Simulation summary

Hf5Si3 [P63/mcm], neutral Si vacancy, Si-rich; r2SCAN; ΔE$_f$ 4.11 eV
Y$_3$SbO$_7$ [Cmcm], neutral Sb vacancy (V$_\text{Sb}$), Sb-rich growth conditions; r2SCAN; ΔE$_f$ 10.93 eV
Y$_3$Co$_2$Ge$_3$ [Cmcm], neutral Y vacancy (V$_\text{Y}$), Wyckoff 4c, x = 0, y = 0.14, z = 0.25, yttrium-rich; r2SCAN; ΔE$_f$ 3.14 eV
YAlC [Cmcm], neutral Y vacancy, Y-rich; r2SCAN+rVV10; ΔE$_f$ 4.86 eV
Zr$_4$Ta$_2$C$_5$ [C2/m], neutral Zr vacancy (V$_\text{Zr}$), Zr-rich growth conditions; r2SCAN; ΔE$_f$ 5.81 eV
Ti$_6$O [P$\bar{3}$1c], neutral O vacancy (V$_\text{O}$), O-rich growth conditions; r2SCAN; ΔE$_f$ 6.47 eV
Ag3In2(PO4)3 [C2/c], neutral Ag vacancy, site 4e at 0 0.5 0.25, Ag-rich; r2SCAN; ΔE$_f$ 0.31 eV
NaFe$_3$(SO$_4$)$_2$(OH)$_6$ [C2], neutral Fe vacancy (V$_\text{Fe}$), Wyckoff 4c, x = 0.25, y = 0.73, z = 1.0, iron-rich; r2SCAN+U; ΔE$_f$ 8.02 eV